Simulation summary

Task: estimate the PBEsol result for Si: silicon with 2 C and 1 F added, structure 6f2fc0.
Answer: E − E_start -3.88 eV